Q: What does r²SCAN+rVV10 give for the band of the N-H stretch of weakly hydrogen-bonded NH bonded to three Al (one mode per cell) at the reacting site before the step N-H* + Hf(NEtMe)4 → N-Hf(NEtMe)3* + HNEtMe on AlN(10-10) with all Al on-top sites singly occupied by NH2 and all N on-top sites by H (0.9 nm² cell) (remark: not checked against measurements)?
A: The absolute IR intensity A per cell (E-field perpendicular to the surface) is 16 km/mol.

Q: What does LAK + Landauer transport give for the hcp Ru(0001) / Ti-terminated C49 TiSi2(010) junction (listed from the bottom up, matched at 12:6 surface cells, strained by up to 1.8%, each crystal's close-packed rows turned from the last one's by 14°) (remark: the same calculation in r2SCAN missed its lab check on sharp joins of pure metals; an idealized interface)?
A: The specific resistance is 7.27 fΩ m², the mean probability of electron backscattering into the lower Ru for incidence from that side is 94.0 %, the mean electron reflection probability, upper TiSi2 side is 52.6 % and the ballistic Landauer conductance per unit area is 0.1009 ×10¹⁵ S/m².

Task: estimate the transition-state theory on rev-vdW-DF2//r²SCAN+rVV10 result for the reaction W(CO)6 → WC6O6* (in which the surface's Si-N bond parts) on amorphous Si3N4 with 4.3 NH2 and 4.3 NH per nm² (1.16 nm² cell, gas at 10 Pa) (remark: this method missed its lab check on sticking probabilities; its edge-sharing tetrahedra may be unusually reactive; one patch of a glass that a learned potential made; the slab has a lower form).
Answer: log10 of the rate constant from the adsorbed state in s⁻¹ at 250 °C 0.8

Q: What does DFT-PBEsol give for Al-doped antipolar orthorhombic Pbca ZrO2 with 6.25% Al on the cation sites and 1.56% charge-compensating O vacancies on the O sites (clamped to the polar phase's (001) plane at +3% biaxial strain, in its own lowest orientation, one quasi-random Zr30Al2O63 cell) (remark: not checked against measurements)?
A: The shortest lattice parameter of the pseudocubic cell is 4.883 Å, the b_pc (a_pc ≤ b_pc ≤ c_pc) is 5.184 Å and the longest pseudocubic lattice parameter is 5.398 Å.

Q: What does DFT-HSE06 give for C on S's site beside a vacancy of S across the layer in free-standing monolayer 2H-MoS2 (remark: not checked against measurements)?
A: The complex binding energy (isolated defects minus complex) for neutral pair from neutral constituents is 1.32 eV.

Task: estimate the r²SCAN with HSE06 band edges result for Sb replacing In in In1 N1 (remark: a further charge may be stable; this method missed its lab check).
Answer: most positive stable charge 2 e and q_min (lowest stable charge state) 0.00 e

Task: estimate the r²SCAN ΔSCF result for an O atom (neighbours Ga at 1.86 Å (which has 4 O), Ga at 2.06 Å (4 O), In at 2.18 Å (6 O), In at 2.33 Å (6 O); 2.35 Å from the defect) at an O vacancy (charge 0; the missing O was bonded to 1 In and 2 Ga; nearest metals Ga at 1.6 Å, In at 1.7 Å, Ga at 2.4 Å, Zn at 2.6 Å and In at 3.4 Å) in a-InGaZnO (In:Ga:Zn = 3:1:1) (remark: not checked against measurements; a learned potential made the glass).
Answer: E_B(O 1s) − ⟨E_B(O 1s, defect-free film)⟩ 0.53 eV

Task: estimate the DFT-r2SCAN result for a Zn atom (bonded to 3 O at 1.84 to 1.91 Å) in amorphous oxide of Ga and Zn in the atomic ratio 1:5 (defect-free, quenched sample 2) (remark: such values missed their lab check; a learned potential made the glass).
Answer: nuclear quadrupole coupling constant C_Q of ⁶⁷Zn 58.9 MHz and electric-field-gradient (EFG) asymmetry η 0.25